Simulation summary

compound  space group  system  theory  mean distance from Hf to its 2 nearest neighbours [Å]
HfZrZnN  Amm2  superlattice, 1/1 stacking  r2SCAN meta-GGA  2.232